Task: estimate the PBE+D3(BJ) result for a two-dimensional structure of SnSSe (Cm, No. 8) (1-layer-thick film).
Answer: average nearest-neighbour interatomic distance 2.632 Å, distance between the outermost atomic planes 3.286 Å, cell length a 3.749 Å and b-axis length 19.42 Å

Q: What does r2SCAN+D3(BJ) give for a rutile-type silicon dioxide(100) slab (film 6.4 angstroms in thickness) (remark: doubtful: it includes the strain energy of another functional's geometry)?
A: The γ_surf is 1.64 J/m^2.
Measurements on SiO2 (phase not stated) find a mean surface energy of 0.307 J/m² (silica).